elementary step CH$_3$C(O)N* + * → CH$_3$CO* + N* on Ni(111) | optB88-vdW//rev-vdW-DF2 (remark: the same calculation in rev-vdW-DF2 missed its lab check) | activation energy (E$_a$) relative to the adsorbed reactant state 1.02 eV
fluorinated cubic bixbyite In$_2$O$_3$(111), with 3.4 bridging F per nm², after replacing 1.7 O per nm² by 2 F each, 1.78 nm^2 surface supercell | r²SCAN+rVV10 (remark: from a provisional projection) | mean ICOHP before surface modification of the In–F and In–O backbonds that stay unbroken (surface In that binds 1 of the added F atoms) -3.51 eV | average ICOHP of intact back bonds to F and O after modification, for surface In bonded to 1 added F -3.58 eV
amorphous indium-zinc oxide (1:2 In:Zn), O atom (bonded to 2 In and 3 Zn; 3.88 Å from the defect) at interstitial H (charge -1; as a hydroxyl; nearest metals In at 2.6 Å, Zn at 2.7 Å, In at 2.8 Å, Zn at 2.8 Å and Zn at 2.9 Å) | r2SCAN (remark: not checked against measurements; a learned potential made the glass; metals trap two of the electrons, and in HSE06 such forms are almost never as stable as charge +1; includes a lasting rearrangement of the glass; without the cell's charged background, about 0.2 eV higher per unit of positive charge; with the core hole its sign may differ) | initial-state ΔBE(O 1s) vs. the O mean in the defect-free film 0.58 eV | O 1s binding energy shift without final-state effects, relative to the same atom in the absence of the defect -0.06 eV
isolated slab with 6 metal-atom layers built from bulk antipolar Pbca ZrO$_2$ in the (100) orientation, planes indexed using lattice constants 10.1, 5.3, 5.1 Å, after adsorption of 1 NH$_3$ on each face of the 27 Å² cell | r²SCAN+rVV10 (remark: the same calculation in HSE06 missed its lab check; sensitive to the arrangement of H; the k-mesh can miss a band edge) | E$_{vac}$ − E$_{VBM}$(bulk) averaged over both surfaces 5.77 eV
gaseous SiH2(N(CH3)2)2 | ωB97X-D3(BJ) | μ$_{tot}$ 0.93 D
hydroxylated (0001) surface of hexagonal La$_2$O$_3$ with 10.0 OH groups per nm², reaction OH* + EtSH → SEt* + H2O (surface group's replacement), periodic surface cell, 1.20 nm² | rev-vdW-DF2//r²SCAN+rVV10 (remark: not checked against measurements) | reactant adsorption energy (negative if bound) -0.48 eV
4H-SiC(0001), with one H on each top Si atom, etch step (*C)2SiH2 + H(g) → (*C)SiH2• + *CH (H• breaking the Si-C back bond, from the C side; once the site has reacted with 1 H2), 0.98 nm² cell | r²SCAN+rVV10 (remark: on the hexagonally stacked one of this polytype's two terraces) | E$_{HOMO}$ (slab, before reaction, vs. vacuum) -6.07 eV | vacuum-aligned LUMO level of the starting slab -3.28 eV
isolated slab with 6 metal-atom layers built from bulk P21/c Hf$_{0.5}$Zr$_{0.5}$O$_2$ in the (100) orientation, ordering: alternating Hf/Zr planes, added O (as peroxide): 2 per face per cell, cell area: 27 Å² | HSE06 on r²SCAN+rVV10 geometries (remark: this method missed its lab check; the k-mesh can miss a band edge) | E$_{vac}$ − E$_{VBM}$(bulk) averaged over both surfaces 10.09 eV
NiSi in Pnma, In migration by the vacancy mechanism, on Si's site, paired with a vacancy of Si, axes b < a < c, rich limits set by the pure elements or spontaneous vacancies, ignoring other compounds | r2SCAN (remark: this method missed its lab check; an upper bound; diffusion in real samples may be far faster) | Ni-rich activation energy for diffusion via equilibrium vacancies 1.99 eV | Si-rich activation energy for diffusion via equilibrium vacancies 2.94 eV
In-Ga-Zn oxide (amorphous, 1:2:1 metal atomic ratio), O atom (bonded to 3 Ga; 3.72 Å from the defect) at interstitial H (charge -1; as a hydroxyl; nearest metals Zn at 2.4 Å, Ga at 2.5 Å, Zn at 2.6 Å, Ga at 2.7 Å and Zn at 2.7 Å) | LAK on r²SCAN geometries (remark: such values missed their lab check; a learned potential made the glass; it may ionize in a larger cell; metals trap two of the electrons, and in HSE06 such forms are almost never as stable as charge +1) | NQCC C_Q for ¹⁷O 5.38 MHz
intermediate in the gas-phase ligand-exchange reaction InCl$_3$ + AlH(CH$_3$)$_2$ → InHCl$_2$ + Al(CH$_3$)$_2$Cl, singlet, both breaking and forming bonds present | PBE0-D3(BJ)//ωB97X-D3(BJ) (remark: not checked against measurements) | enthalpy change from the free reactants at 298 K -153.3 kJ/mol
InP in F-43m, Li interstitial at the In-core Lomer dislocation, Burgers vector 1/2⟨110⟩, line along ⟨110⟩, glide plane (001), core structure: 5/7 ring, one defect per 16.7 Å of line | dielectric-dependent r²SCAN hybrid on r²SCAN geometries (remark: the same calculation in r2SCAN missed its lab check in Si; includes the potential of a charged line, which depends on the cell; the crystal between the cell's cores is strongly sheared) | binding energy to the dislocation in charge state +1 (positive = attractive) 0.49 eV
near-interface N_O in an a-HfO$_2$/a-InGaZn$_4$O$_7$ stack, in the amorphous InGaZn$_4$O$_7$, 6.7 Å away from interface 1 | r2SCAN (remark: one site in one model; a metastable level in HSE06; the glass itself may hold the carrier; the same calculation in HSE06 missed its lab check) | trap energy E$_T$ − E$_V$ for the 0/-1 transition, with respect to the a-InGaZn$_4$O$_7$ valence band 0.76 eV
reaction 7 Al(CH3)3(g) + TiI4(g) → Al3Ti(s) + 4 AlI(g) + 21 CH3(g) | RPBE//rev-vdW-DF2 (remark: this method missed its lab check, putting depositions too far uphill) | ΔE$_{rxn}$ (electronic) 39.50 eV | Δ$_r$G at 200 °C, p$_i$ = 1 bar for every gas 26.70 eV | Δ$_r$G at 300 °C, p$_i$ = 1 bar for every gas 24.43 eV | Δ$_r$G at 400 °C, p$_i$ = 1 bar for every gas 22.19 eV
SiCl$_2$I$_2$* on Si-terminated IrSi(011) (setting with b < a < c) | rev-vdW-DF2 | nearest surface Si distance from adsorbate I 2.94 Å | nearest surface Ir distance from adsorbate I 2.87 Å | Cl-Si bond length of the adsorbed species 2.06 Å | max. Si-I bond length (adsorbate) 2.54 Å
Ga in place of one Ta atom 4.0 Å below the Al-terminated Al3Ta(110) surface, Ga relaxes off the site | RPBE on rescaled rev-vdW-DF2 geometries (remark: the same calculation in rev-vdW-DF2 missed its lab check on pure metals) | energy change on replacing one tantalum atom with gallium drawn from gaseous GaH$_3$ less 3/2 H$_2$, the removed atom going to solid tantalum 0.77 eV
gaseous SbF2Br⁻, doublet, anion of: bromodifluoroantimony | ωB97X-D3(BJ) | Br Hirshfeld spin population 0.05
gas-phase dissociation GeCl4(NHMe2) → GeCl4 + HNMe2 | r²SCAN-D4//ωB97X-D3(BJ) (remark: not checked against measurements) | bond dissociation energy at 0 K 0.35 eV
Si–N bond-breaking reaction between H$_2$PO$_4$⁻ and a cluster mimicking silicon nitride (SiF$_3$-N(SiH$_3$)$_2$) under aqueous conditions, extra explicit waters: 3, etchant: 1 M, mechanism: associative | LC-ωPBE-D3(BJ)/SMD//B3LYP-D4 (remark: this method missed its lab check; the change with temperature is unreliable; another path, with a much lower barrier, may be taken instead; ωB97M-V's Si-N barriers are far below those from measured etch rates) | base-10 logarithm of the per-bond Eyring rate in s⁻¹ at 80 °C and an etchant concentration of 1 mol L⁻¹ 6.0 | base-10 logarithm of the per-bond Eyring rate in s⁻¹ at 160 °C and an etchant concentration of 1 mol L⁻¹ 5.4
amorphous SiO$_2$ with 4.1 OH per 100 Å² of surface, reaction Ru(tmm)(CO)3 → Ru(tmm)(CO)2* + CO (Ru(tmm)(CO)3 = tricarbonyl(trimethylenemethane)ruthenium) at a full inhibitor layer of trimethoxy(propyl)silane (bound by Si(nPr)(OMe)3 + H* → SiC5H13O2* + CH4O; 2.8 per nm²), surface cell area 1.45 nm², p = 10 Pa | transition-state theory on rev-vdW-DF2//r²SCAN+rVV10 (remark: not checked against measurements; a structure isn't fully relaxed; from a constrained structure, not a true saddle; one patch of a glass that a learned potential made; the final products' energy is unknown; the slab has a lower form; with estimated vibrations) | log10 of the net turnover frequency in s⁻¹ at 150 °C, neglecting competing reactions -77.3 | log10 of the net turnover frequency in s⁻¹ at 250 °C, neglecting competing reactions -62.8 | log10 of the net turnover frequency in s⁻¹ at 350 °C, neglecting competing reactions -53.0
SiF* on Mo(111), cell cross-section 1.2 nm^2 | rev-vdW-DF2 | work function of the adsorbate-covered surface at 8.3 per nm² 6.31 eV | adsorbate Bader charge, averaged over the adlayer, at 8.3 adsorbates/nm² -0.29 e | work function of the adsorbate-covered surface at 10.0 per nm² 6.53 eV | adsorbate Bader charge, averaged over the adlayer, at 10.0 adsorbates/nm² -0.22 e | work function of the adsorbate-covered surface at 11.6 per nm² 6.60 eV | adsorbate Bader charge, averaged over the adlayer, at 11.6 adsorbates/nm² -0.18 e
Al(N(CH$_3$)$_2$)2 + Ti(CH$_3$)Cl$_3$ → Al(N(CH$_3$)$_2$)2Cl + Ti(CH$_3$)Cl$_2$ (all species adsorbed, γ-TiAl(110), Al termination) | r²SCAN+rVV10//rev-vdW-DF2 (remark: the same calculation in rev-vdW-DF2 missed its lab check; close to its periodic image, so may depend on the cell's size; a lower minimum lies just before the saddle; the slab's lower magnetic state isn't used) | activation barrier from reactants adsorbed at infinite separation 0.61 eV
clean (100) surface of TiN, reaction RuO4 → RuO3* + O* at a full inhibitor layer of N,N-dimethylaniline (bound by PhNMe2 → C8H10N* + ½ H2; 2.2 per nm²), less one molecule per cell,, simulation cell cross-section 1.78 nm² | optB88-vdW//r²SCAN+rVV10 (remark: not checked against measurements; from a constrained structure, not a true saddle; its electronic state is in doubt) | TS energy relative to separated reactants -7.67 eV | E$_{TS}$(inhibited) − E$_{TS}$(uninhibited), each at its best site -1.60 eV
Ta$_2$N in P-3m1, random substitution of nitrogen by carbon, defect-to-lattice-site ratio 12.1:100, corresponding to 36% of the nitrogen positions | PBEsol | ρ 15.6 g/cm^3 | volume change relative to the perfect crystal with the same number of lattice sites (uncertainty at least 0.5 percentage points) 1.0 %
near-interface oxygen vacancy in a-HfO$_2$/a-InGaZnO$_4$, 0.8 Å into the amorphous InGaZnO4 from interface 1, total charge +2, reaction: H in the O vacancy + H on a nearby anion → the vacancy + H2 | r²SCAN + harmonic transition-state theory (remark: one path at one site in one model; only H's modes are counted; no tunnelling; not checked against measurements) | k$_f$,H/k$_f$,D at 125 °C 4.0 | k$_f$,H/k$_f$,D at 400 °C 2.4 | k$_H$/k$_D$ for the reverse reaction at 125 °C 2.4 | k$_H$/k$_D$ for the reverse reaction at 400 °C 2.1
monoclinic HfO$_2$, space group P21/c, with Lu on 6.25% and Ta on 6.25% of cation sites, unstressed, disorder represented by a single Hf$_{28}$Lu$_2$Ta$_2$O$_{64}$ quasirandom cell | r²SCAN+rVV10 | β angle 99.2 degrees | cell volume normalized per cation site 34.29 Å3
wurtzite Al$_{0.75}$Sc$_{0.25}$N with Ca on 2.08% of the cation sites and O on 2.08% of the anion sites, unstressed, disorder represented by a single Al$_{35}$Sc$_{12}$CaN$_{47}$O quasirandom cell | r2SCAN (remark: the same calculation in r2SCAN+rVV10 missed its lab check) | ε$_∞$,⊥ 4.78 | high-frequency dielectric constant parallel to the c axis 4.96
the gas-phase abstraction SiHCl3 + OH → SiCl3 + H2O | PBE0-D3(BJ) on a saddle from the learned potential OrbMol-v2 (remark: not checked against measurements; DFT didn't confirm this saddle) | saddle-point electronic energy relative to the reactant asymptote on the doublet potential energy surface -10.1 kJ/mol
gaseous V(SH)2, name: bis(sulfanyl)vanadium | binary-encounter-Bethe (BEB) theory on Hartree-Fock orbitals with an ωB97M-V threshold (remark: not checked against measurements; its ionization threshold is unsure; Hartree-Fock's electronic state may differ from DFT's) | total ionization cross section at an incident electron energy of 70 eV 11.8 Å² | total ionization cross section at an incident electron energy of 100 eV 11.1 Å² | total ionization cross section at an incident electron energy of 200 eV 8.51 Å² | total ionization cross section at an incident electron energy of 500 eV 4.90 Å² | total ionization cross section at an incident electron energy of 1000 eV 2.96 Å²
amorphous In-Ga-Zn oxide (In:Ga:Zn = 1:1:4), Zn atom (bonded to 4 O; 3.92 Å from the defect) at an O vacancy holding two H (charge +2; as one H on metal and a hydroxyl; the missing O was bonded to 4 Zn; nearest metals Zn at 2.0 Å, Zn at 2.3 Å, Zn at 2.3 Å, Zn at 2.3 Å and Zn at 3.5 Å) | r2SCAN (remark: not checked against measurements; a learned potential made the glass; without the cell's charged background, about 0.2 eV higher per unit of positive charge; with the core hole its sign may differ) | initial-state ΔBE(Zn 1s) vs. the Zn mean in the defect-free film 0.36 eV | Zn 1s binding energy shift without final-state effects, relative to the same atom in the absence of the defect 0.01 eV
Ru(chd)(CO)3 adsorbed on Ru(0001), chd: 1,3-cyclohexadiene | rev-vdW-DF2 (remark: this method missed its lab check on binding energies) | adsorption Gibbs free energy ΔG$_{ads}$(T, p) at T = 200 °C and p = 10 Pa, harmonic approximation -2.14 eV | adsorption Gibbs free energy ΔG$_{ads}$(T, p) at T = 300 °C and p = 10 Pa, harmonic approximation -1.80 eV | adsorption Gibbs free energy ΔG$_{ads}$(T, p) at T = 400 °C and p = 10 Pa, harmonic approximation -1.46 eV
bare C54-TiSi2(001), S atom (bonded to 2 H, and to Ti of the surface) of intact adsorbed H2S, coverage 0.64 per nm² | r²SCAN ΔSCF on r²SCAN+rVV10 geometries (remark: not checked against measurements; the thin slab distorts; the surface is metastable, as it has a lower form; at best metastable, as a reacted form is lower) | XPS chemical shift of S 2p3/2 vs. S bonded to 2 H in H$_2$S(g) (adsorbate-free surface work function added) -2.10 eV | initial-state S 2p3/2 CLS vs S bonded to 2 H in H$_2$S(g), after adding Φ of the adsorbate-free surface 1.28 eV | core-hole relaxation component of the sulfur 2p3/2 binding energy shift relative to S bonded to 2 H in an isolated H$_2$S molecule, vacuum-aligned by adding the work function of the adsorbate-free slab -3.38 eV